Computed values

compound & system & theory & remark & result \\
\hline
gallium nitride & F$_{N}$–Li$_{Ga}$ center, charge 0, Cs symmetry, local vibrational mode: the 2nd highest of 6, mostly of atoms other than the defect's Li and F & HSE06 at r2SCAN's lattice & may lie within the host's longitudinal optical band & harmonic wavenumber for a supercell of 72 lattice sites with single-k-point sampling 764 cm^-1 \\
reaction Si2H6* → 2 SiH3* on Si-terminated tetragonal MoSi2(112) precovered with 3.6 (Cp) per nm² & supercell area of 1.65 nm² & rev-vdW-DF2 & not checked against measurements; the layer rearranges into a higher form than its reference, and a lower one may exist; the search may have missed a lower arrangement of the layer & reaction energy E$_{rxn}$, non-interacting separate adsorbates -0.25 eV \\